Simulation summary

Crystal  Space group  Case  Theory  Remark  Enthalpy of formation [eV per atom]
VSn2S2Se4  Cm  sheet, 1 layer  r²SCAN+D3(BJ)  doubtful: it includes the strain energy of another functional's geometry  -0.46
SrPd<sub>2</sub>Al  R-3m  -  HSE  doubtful: it includes the strain energy of another functional's geometry  -0.87
Y2CuS2Te2O14  P-1  -  GGA-PBEsol  -  -1.93
Cr<sub>2</sub>CoGaO<sub>6</sub>  R3  -  r²SCAN  doubtful: the cell isn't fully relaxed  -1.95
monoclinic sodium hexafluoroscandate  -  -  r²SCAN-L  doubtful: it includes the strain energy of another functional's geometry  -3.39
Ag<sub>2</sub>MnSiS<sub>4</sub>  I-42m  -  WC  doubtful: it includes the strain energy of another functional's geometry  -0.38
GaAlBi<sub>2</sub>  I-42d  -  LDA  doubtful: it includes the strain energy of another functional's geometry  0.07
BaMoF6  R-3  -  GGA-PBEsol  -  -2.99